First-principles data

When a free-standing (100) film of 6 cation layers cut from polar orthorhombic (Pca21) ZrO2 (polar axis c, 1×2 cell, bare, doped with 2 Sc for Zr and 1 O vacancy per 51 Å² cell, dopants in the outermost cation layer) is calculated with one-shot HSE06 on r2SCAN+rVV10 orbitals and geometries (remark: the same calculation in r2SCAN+rVV10 missed its lab check; the doped film is only metastable; includes a rearrangement of a face with the dopants in the middle), the E_seg relative to the middle of the film (negative means favorable) is -0.504 eV per Sc.